Within transition-state theory on rev-vdW-DF2//r2SCAN+rVV10 (no better than guessing on published processes), the initial uptake of (ethylcyclopentadienyl)(pyrrolyl)ruthenium with no inhibitor on natively oxidized Cu (modeled by Cu2O(100), 5.6 μ-OH/nm²) vs amorphous SiO2 (4.1 OH/nm²) (precursor partial pressure 10 Pa) (remark: this method missed its lab check on sticking probabilities; first steps on ideal surfaces, not a film's selectivity; one patch of a glass that a learned potential made; the slab has a lower form; this approach missed its lab check on selectivity; uptake on SiO2 is rough; uptake on oxidised Cu may be too high) is found to have a log10(rate on oxidised Cu / rate on SiO2) at 250 °C of -3.6 and a log10(rate on oxidised Cu / rate on SiO2) at 350 °C of -3.8.